Simulation summary

ordered In₀.₂₅Ga₀.₇₅Se, neutral V_Se (site 2 of 4) in a sheet, 32-atom supercell / GGA-PBEsol (remark: doubtful) / ionization potential 5.63 eV